DFT results

* HfSeTe (space group F$\bar{4}$3m, cubic), (110) surface plane, 11.0 Å thick layer: HSE06 CBM depth below vacuum 4.97 eV
* IrSn$_{2}$ (space group Fm$\bar{3}$m, cubic), Ni$_{Sn}$, sublattice concentration 1/16: HSE06 D(E) averaged from about 0.4 eV below to about 0.4 eV above E$_{F}$ 0.411 states/eV per atom